| Formula | Symmetry | System | Theory | Remark | Result |
|---|---|---|---|---|---|
| Au2Zn2Al | P2/c | neutral Zn vacancy (12-fold site), 30-atom cell, from the pure elements | r2SCAN+SOC | doubtful: it includes the strain energy of another functional's geometry | formation enthalpy 0.90 eV |
| CaAu2GaAl | - | (100) film, about 8 Å thick | hybrid DFT (HSE06) | - | D(E) averaged from about 0.2 eV below to about 0.2 eV above EF 0.456 states/eV per atom |
| ordered Cd0.375Hg0.625O | P1, triclinic | - | SevenNet-l3i5+D3(BJ) (machine-learned potential) | - | ΔHf -0.62 eV per atom |
| ordered IrI2.5Br0.5 | Cm, monoclinic | - | r2SCAN+rVV10 | - | ρ 7.162 g/cm3; mean nearest-neighbour (NN) spacing 2.615 Å; unit cell dimension a 6.797 Å; b lattice parameter 11.61 Å; c-axis lattice parameter 6.803 Å; β (conventional cell) 108.4 ° |
| PdTeI | P42/mmc, tetragonal | (001) surface, 5.6 Å film | DFT (PBEsol) | - | E_surf 0.27 J/m² |
| Mg-Ni-Al compound MgNi2Al | Fm-3m, cubic | (110) surface, 6.2 Å film | DFT (r2SCAN) | - | E_surf 1.55 J/m² |
| Rh-Co-Al compound Rh3CoAl4 | P4/mmm, tetragonal | O(i)^0, 32-atom cell | DFT (PBEsol) | - | D(E) averaged from about 0.4 eV below to about 0.4 eV above EF 0.288 states/eV per atom; spin polarisation of the electronic states near the Fermi level 3.44 %; net μ_spin per cell 0.814 Bohr magnetons; largest on-site spin moment 0.284 Bohr magnetons |
| Ca4Ag16Bi3Sb (calcium silver bismuth antimonide) | P-43m, cubic | - | hybrid DFT (HSE06) | - | ΔHf -0.26 eV per atom |
| CaZn2Sb2 (calcium zinc antimonide) | Amm2, orthorhombic | (110) surface, 12.2 Å film | DFT (LDA) | doubtful: the cells may differ in a second way, such as a distortion that only some of them made, so their differences needn't come from the stated change | CBM depth below vacuum 3.86 eV |
| ordered Hf0.5Ti1.5CN | C2/m, monoclinic | - | HISS | - | D(E) averaged from about 0.4 eV below to about 0.4 eV above EF 0.258 states/eV per atom |
| Zr6VSb2 (zirconium vanadium antimonide) | P-62m, hexagonal | - | DFT (r2SCAN) | - | atomic volume 21.9 Å^3/atom |
| Zn2PAt | I-42d, tetragonal | (110) surface, 4.2 Å film | hybrid DFT (HSE06) | - | ionization energy 6.19 eV |
| Y-Cu-Zn-Al compound Y2Cu3Zn4Al | P-4m2, tetragonal | Si(Al), 1 in 4 | DFT (r2SCAN) | - | unit cell dimension a 3.978 Å; c-axis lattice parameter 10.68 Å; doped-site bond distance d_avg, averaged over the 8 nearest neighbours 2.646 Å; change in cell volume per atom -0.427 % |
| SnTe3 (tin telluride) | P4/nmm, tetragonal | (101) surface, 8.3 Å film | MS-PBEl | - | work function 4.50 eV |
| BaLaPd2Sb2 (barium lanthanum palladium antimonide) | P-3m1, trigonal | (11-20) surface, 4.6 Å film | DFT (r2SCAN) | - | E_surf 0.90 J/m² |
| ordered Hf0.5Zr0.5TiMnRu | P-4m2, tetragonal | - | DFT (PBEsol) | - | ρ 9.542 g/cm3; mean nearest-neighbour (NN) spacing 2.673 Å; average nearest-neighbor distance around Zr (CN = 8) 2.678 Å; average nearest-neighbor distance around Hf (CN = 8) 2.672 Å |
| ordered Ge1.5Si1.5N4 | P-6, hexagonal | Hf(Ge), 1 in 6 | TASK | - | threshold energy for strong absorption (10 per micrometer) 5.839 eV; R(589 nm) 11.46 %; real part of the complex refractive index at 589 nm 2.024; extinction coefficient κ (λ = 589 nm) 0.000; real part of the complex refractive index at 193 nm 2.564; extinction coefficient κ (λ = 193 nm) 0.374 |
| AgCu5 | Cmmm | (010) surface, 10.9 Å film | HISS | - | calculated E_gap 0.00 eV |
| Sc5Pd4Si6 (scandium palladium silicide) | C2/m, monoclinic | Mg(Sc) (12-fold site), 1 in 10 | DFT (r2SCAN) | - | D(E) averaged from about 0.4 eV below to about 0.4 eV above EF 0.324 states/eV per atom |
| Mo-Co-Ni compound MoCo2Ni | I-4m2, tetragonal | vanadium substituting for Mo, 1 in 9 | DFT (PBEsol) | - | D(E) averaged from about 0.4 eV below to about 0.4 eV above EF 1.102 states/eV per atom; spin polarisation of the electronic states near the Fermi level -28.41 %; net μ_spin per cell 11.96 Bohr magnetons; largest on-site spin moment 0.852 Bohr magnetons |
| CuCdGaS3 (copper cadmium gallium sulfide) | Cm, monoclinic | - | hybrid DFT (HSE06) | - | ΔHf -0.73 eV per atom |
| Ag7Sn3 | C2/m | - | DFT (r2SCAN) | - | D(E) averaged from about 0.4 eV below to about 0.4 eV above EF 0.301 states/eV per atom; shear modulus (VRH average) 15.47 GPa; Hill-averaged Young's modulus 43.68 GPa; Poisson's ratio (Hill) 0.412; vL (polycrystal) 3.294 km s⁻¹; transverse elastic wave velocity in the polycrystal 1.276 km s⁻¹ |
| YAlSi (yttrium aluminum silicide) | P31m, trigonal | Vac(Y)^0, 54-atom cell | DFT (PBEsol) | - | D(E) averaged from about 0.4 eV below to about 0.4 eV above EF 0.423 states/eV per atom |
| In-Sn compound InSn3 | P63/mmc, hexagonal | (0001) surface, 10.9 Å film | WC | doubtful | D(E) averaged from about 0.2 eV below to about 0.2 eV above EF 0.482 states/eV per atom |